NaGaSe2 (space group I-42d) by MACE-MPA-0 (machine-learned potential) → average volume per atom 27.2 Å^3/atom
CsAcCl4 (space group Fd-3m) by PET-MAD-S 1.6 (machine-learned potential) → average volume per atom 34.5 Å^3/atom